Simulation summary

Task: estimate the PBEsol on r²SCAN+rVV10 geometries result for defective BaZrO3 in the perovskite structure with 1 O vacancy and 2 Zr-site Y per 8 f.u. (most stable configuration found, relaxed to zero stress, Pmm2, a_pc ≤ b_pc ≤ c_pc) (remark: not checked against measurements).
Answer: mean Ba Born charge Z* parallel to a 2.77 e, average Z*_bb(Ba) 2.63 e, avg. Ba Born effective charge (BEC, cc component) 2.73 e, mean Zr Born charge Z* parallel to a 6.02 e, average Z*_bb(Zr) 5.78 e and avg. Zr Born effective charge (BEC, cc component) 5.77 e

Task: estimate the PW6B95-D3(BJ)//ωB97X-D3(BJ) result for the complex formed between Ta(CH3)3Cl2 and OH prior to the gas-phase abstraction yielding Ta(CH2)(CH3)2Cl2 and H2O (multiplicity = 2) (remark: not checked against measurements).
Answer: ΔH_298 with respect to the isolated reactants -199.0 kJ/mol